Computed values

crystal & system & theory & remark & infrared intensity (per cell, field normal to the surface) [km/mol] \\
\hline
α-cristobalite SiO2(101) with 4.9 single silanols per nm² & band of the O-H stretch of OH bonded to Hf (the 3rd highest in wavenumber of 3 such; one mode per cell) at the reacting site before the step Hf-O-H* + GaMe3 → Hf-O-GaMe2* + CH4 (earlier: HfCl4 binds at O-H and loses Cl as HCl, then H2O replaces the grafted group's Cl with OH, releasing HCl (three times)), 1.6 nm² cell & rev-vdW-DF2 & not checked against measurements & 18 \\